Simulation summary

* β-Si$_3$N$_4$(0001) surface with 6.0 NH$_2$/nm² and 6.0 NH/nm², reaction N-SiH2I* + NH2 → N-SiHI* + NH3 (hydrogen abstraction by a radical; following N-H* + SiH2I2 → N-SiH2I* + HI; the grafted Si is bonded to one NH of the surface), slab area 1.50 nm² per cell: HSE06-D3(BJ)//r²SCAN+rVV10 computed initial band gap E$_g$ of the thin slab with its surface states 4.44 eV, slab HOMO energy vs. vacuum before reaction -5.41 eV, E$_{LUMO}$ − E$_{vac}$ of the slab before reaction -0.97 eV, computed transition-state bandgap of the thin slab with surface states included 2.03 eV, computed post-reaction bandgap of the thin slab with surface states included and any volatile product desorbed 2.54 eV, E$_{HOMO}$ − E$_{vac}$ of the slab after the reaction step with any gaseous product removed -5.45 eV
* H at the Σ5 (210)[001] symmetric tilt grain boundary in fcc Cu, interstitial, 1.17 solute atoms per nm²: r²SCAN + Landauer transport (remark: this method missed its lab check on pure metals' clean boundaries) Δγ$_{GB}$ (specific resistance change from the clean GB) 0.023 fΩ m², resistance-area product 0.165 fΩ m², average electron reflection coefficient 16.1 %, Landauer G/A 0.9709 ×10¹⁵ S/m²
* gas-phase insertion pathway from SiH$_2$Cl$_2$ + SiH$_2$ to SiH$_2$ClSiH$_2$Cl: transition-state theory with Eckart tunneling on ωB97M-V//ωB97X-D3(BJ) (remark: this method missed its lab check on rates; overstated, as the saddle lies below the reactants; may be far slower at low pressure) common logarithm of the high-pressure limiting rate coefficient in cm³ molecule⁻¹ s⁻¹ at 100 °C -10.3, common logarithm of the high-pressure limiting rate coefficient in cm³ molecule⁻¹ s⁻¹ at 200 °C -11.0, common logarithm of the high-pressure limiting rate coefficient in cm³ molecule⁻¹ s⁻¹ at 300 °C -11.4, common logarithm of the high-pressure limiting rate coefficient in cm³ molecule⁻¹ s⁻¹ at 400 °C -11.7
* amorphous In-Zn oxide (In:Zn = 1:1), O atom (bonded to 4 Zn; 3.12 Å from the defect) at interstitial H (charge -1; as a hydroxyl; nearest metals Zn at 2.2 Å, Zn at 2.4 Å, In at 2.6 Å, In at 2.6 Å and In at 2.7 Å): LAK on r²SCAN geometries (remark: such values missed their lab check; a learned potential made the glass; metals trap two of the electrons, and in HSE06 such forms are almost never as stable as charge +1; includes a lasting rearrangement of the glass) oxygen-17 quadrupolar coupling C_Q -2.57 MHz